First-principles data

1. W(110) (clean surface), surface W atom (bonded to 10 W, and to N of the adsorbate; 0.2 Å above the adsorbate-free surface's top heavy atom) beside intact adsorbed HfCp(NMe2)3, coverage 0.88 per nm²: r²SCAN on r²SCAN+rVV10 geometries (remark: partly dissociated, with a bond stretched by over 18%) ground-state q_Bader(W) 0.27 e, atoms-in-molecules (AIM) charge on W with the core vacancy present and its charge counted -0.34 e
2. unfunctionalized NiAl(110), ordered monolayer of the phosphonic acid C12H27O3P (R-PO(OH)2 → RPO3* + H2, R = dodecyl), 4.33 molecules per nm², 1 per cell: rev-vdW-DF2 (remark: this kind of calculation missed its lab check) monolayer height, measured from the uncoated surface's highest atom to the molecules' highest atom with H omitted 14.4 Å
3. shorted capacitor of wurtzite Al0.67Sc0.33N (0001) on Pt(111) and under Hf-ended HfN(111), 8 cation planes thick, ordered alloy with zigzag chains of the rarer cation, fcc Pt and rock-salt HfN strained to fit the film, abrupt single-domain model, polarized away from the top interface: r²SCAN+rVV10 (remark: the same calculation in HSE06 missed its lab check) electron Schottky barrier height with polarization pointing away from the interface 0.90 eV, electron barrier height for polarization directed toward the interface 2.25 eV, hole barrier Φh at the interface with negative bound polarization charge 2.50 eV, hole Schottky barrier height with polarization pointing toward the interface 1.15 eV
4. H elimination from cyclo[CH₂CH₂CH₂CHCH]* to cyclo[CH₂CH₂CHCHCH]* + H* on HfSi(210) with Si termination (axes b < c < a): optB88-vdW//rev-vdW-DF2 (remark: the same calculation in rev-vdW-DF2 missed its lab check) forward barrier Ea,fwd, referenced to the adsorbed reactant 0.96 eV, apparent activation energy relative to the gas-phase reactant -0.05 eV
5. gas-phase dissociative electron attachment e⁻ + Fe(CO)3(thf) → Fe(CO)2(thf)⁻ + CO, thf: tetrahydrofuran: r²SCAN-D4//ωB97X-D3(BJ) (remark: not checked against measurements; a ground state's spin is unsure) thermochemical onset at 0 K 1.75 eV
6. zinc-blende ZnSe (F-43m), Ti on Zn's site, net spin 0 μB at charge +2 and 1 μB at charge +1: DD-r²SCAN + one-dimensional multiphonon theory with HSE06 coupling (remark: other routes probably dominate; such values missed their lab check badly, and real capture can be far faster) σp (direct multiphonon, 300 K, q = +1) 8.2e-22 cm²
7. Ge vacancy near the SiO₂/strained Si₀.₅Ge₀.₅(001) interface (in-plane lattice parameter of Si), 6.4 Å into the Si0.5Ge0.5 from interface 1, at a site bonded to 2 Ge + 2 Si: HSE (remark: one site in one model; this method missed its lab check) 73Ge isotropic hyperfine interaction at the main spin-bearing atom, charge state +1 -155.4 MHz
8. aqueous-phase scission of the tin–oxygen bond in Sn(OH)₂F-OSn(OH)₃ (a molecular model for SnO₂) by the HF₂⁻ ion, 3 further explicit waters, etchant at 1 mol/L, a path on which the metal first binds the new group: r²SCAN-D4/SMD//B3LYP-D4 (remark: this method missed its lab check; the metal has fewer neighbors than in many solids, so may react far more easily than its film; the metal may hold too few waters; ωB97M-V's barriers on metals are below measured ones; forms with a further bridge, which can be much lower, were left out) overall free-energy barrier ΔG‡ (25 °C, largest climb from the reactants or any earlier minimum) 79.9 kJ/mol, log10 of the reaction rate per bond in 1/s from the Eyring equation at 25 °C with 1 M etchant -1.2